Simulation summary

formula; symmetry; case; method; remark; result
HfZrO4; Pc; Cu incorporated on the Hf sublattice, polar orthorhombic phase, Hf and Zr in alternate (001) planes, charge +2, spin 3/2, about C1 symmetry, nucleus: O with 2 Hf at 2.09 to 2.14 Å, 1 O at 2.19 Å and 1 Zr at 2.19 Å, 5.66 Å from the atom with the most spin; r²SCAN on HSE06 geometries; "a lower, rearranged state exists; in a test radical the isotropic part was over 25% off the all-electron value"; "¹⁷O hyperfine coupling (Axx + Ayy + Azz)/3 -24.4 MHz; axial component of the ¹⁷O hyperfine tensor, (A∥ − A_iso)/2 -19.5 MHz"
baddeleyite-type HfO2; -; Cr incorporated on the Hf sublattice, charge +2, spin 1, about C1 symmetry, nucleus: O with 1 Cr at 1.65 Å and 2 Hf at 2.30 to 2.81 Å, 1.65 Å from the atom with the most spin; DD-PBE0 on HSE06 geometries; a lower, rearranged state exists; "¹⁷O hyperfine coupling (Axx + Ayy + Azz)/3 -0.48 MHz; axial component of the ¹⁷O hyperfine tensor, (A∥ − A_iso)/2 6.34 MHz; e²qQ/h for ¹⁷O -1.46 MHz; site spin magnetisation (Voronoi-cell integration) -0.094 electrons"
low quartz (SiO2); -; defect pair of Ge incorporated on the Si sublattice and P incorporated on the Si sublattice, charge 0, spin 1/2, about C1 symmetry, nucleus: O with 1 Si at 1.60 Å and 1 Ge at 1.78 Å, 1.78 Å from the atom with the most spin, the higher in isotropic coupling's size of 2 such; PBEsol on HSE06 geometries; this charge is never the stable one; "¹⁷O hyperfine coupling (Axx + Ayy + Azz)/3 -84.9 MHz; axial component of the ¹⁷O hyperfine tensor, (A∥ − A_iso)/2 -5.90 MHz; e²qQ/h for ¹⁷O -6.07 MHz; site spin magnetisation (Voronoi-cell integration) 0.043 electrons"
α-Al2O3; R-3c; defect pair of Ge incorporated on the Al sublattice and an O vacancy, charge -2, spin 1/2, about C1 symmetry, nucleus: O with 3 Al at 1.77 to 1.85 Å, 2.41 Å from the atom with the most spin; r²SCAN on HSE06 geometries; in a test radical the isotropic part was over 25% off the all-electron value; "¹⁷O hyperfine coupling (Axx + Ayy + Azz)/3 -93.6 MHz; axial component of the ¹⁷O hyperfine tensor, (A∥ − A_iso)/2 -14.2 MHz"
monoclinic ZrO2; P21/c; As on Zr's site, charge -2, spin 1/2, about C1 symmetry, nucleus: O with 1 As at 1.85 Å and 2 Zr at 2.04 to 2.19 Å, 1.85 Å from the atom with the most spin; HSE06 hybrid DFT; this charge is never the stable one; "¹⁷O hyperfine coupling (Axx + Ayy + Azz)/3 -7.72 MHz; axial component of the ¹⁷O hyperfine tensor, (A∥ − A_iso)/2 -8.33 MHz; e²qQ/h for ¹⁷O -4.00 MHz; ηQ 0.41; site spin magnetisation (Voronoi-cell integration) 0.063 electrons; integrated s spin density inside the atomic PAW sphere 0.001 electrons"
ZnO; -; defect pair of Si incorporated on the Zn sublattice and a Zn vacancy, charge +1, spin 1/2, about C1 symmetry, nucleus: O with 4 Zn at 1.97 to 1.98 Å, 3.01 Å from the atom with the most spin; HSE06 hybrid DFT; -; "¹⁷O hyperfine coupling (Axx + Ayy + Azz)/3 -3.82 MHz; axial component of the ¹⁷O hyperfine tensor, (A∥ − A_iso)/2 -5.14 MHz; e²qQ/h for ¹⁷O -0.48 MHz; ηQ 0.30; site spin magnetisation (Voronoi-cell integration) 0.027 electrons; integrated s spin density inside the atomic PAW sphere 0.001 electrons"
monoclinic Ga2O3; -; defect pair of Mg incorporated on the Ga sublattice and an O vacancy, charge 0, spin 1/2, on the O site with 3 Ga at a mean 1.91 Å and the Ga site with 6 O at a mean 2.00 Å, about C1 symmetry, nucleus: O with 4 Ga at 1.87 to 2.07 Å, 1.87 Å from the atom with the most spin; r²SCAN on HSE06 geometries; "this charge is never the stable one; in a test radical the isotropic part was over 25% off the all-electron value"; "¹⁷O hyperfine coupling (Axx + Ayy + Azz)/3 -36.4 MHz; axial component of the ¹⁷O hyperfine tensor, (A∥ − A_iso)/2 -6.82 MHz"
InGaZnO4; P2/m; Re incorporated on the Ga sublattice, Ga and Zn ordered in rows, charge +3, spin 1/2, about Cs symmetry, nucleus: O with 1 Re at 1.79 Å, 1 Ga at 2.07 Å and 1 Zn at 2.22 Å, 1.79 Å from the atom with the most spin, mean of 2 alike; HSE06 hybrid DFT; -; "¹⁷O hyperfine coupling (Axx + Ayy + Azz)/3 -1.97 MHz; axial component of the ¹⁷O hyperfine tensor, (A∥ − A_iso)/2 -6.19 MHz; e²qQ/h for ¹⁷O 3.33 MHz; ηQ 0.89; site spin magnetisation (Voronoi-cell integration) 0.027 electrons; atomic p spin population ρp (PAW sphere) 0.009 electrons"
anatase TiO2; -; Sn incorporated on the Ti sublattice, charge +1, spin 1/2, about C2v symmetry, nucleus: O with 2 Ti at 2.13 Å and 1 Sn at 2.19 Å, with the most spin; HSE06 hybrid DFT; -; "¹⁷O hyperfine coupling (Axx + Ayy + Azz)/3 -49.8 MHz; axial component of the ¹⁷O hyperfine tensor, (A∥ − A_iso)/2 -129 MHz; e²qQ/h for ¹⁷O -13.5 MHz; ηQ 0.02; site spin magnetisation (Voronoi-cell integration) 0.876 electrons; integrated s spin density inside the atomic PAW sphere 0.013 electrons"